With r2SCAN meta-GGA, we obtain for potassium cadmium fluoride (K3CdF6) in P-1 a net moment of 0.10 μB/atom.